Calculated properties

TaH3 surface species on a TaSi2(10-12) slab with silicon termination by rev-vdW-DF2 (remark: the surface itself rearranges) -> shortest interfacial Ta–Si bond, adsorbate Ta to surface Si 2.53 Å, shortest Ta-Ta bond length at the adsorbate/surface interface 2.78 Å, shortest interfacial H–Ta bond, adsorbate H to surface Ta 1.92 Å, longest intra-adsorbate Ta-H bond length 2.10 Å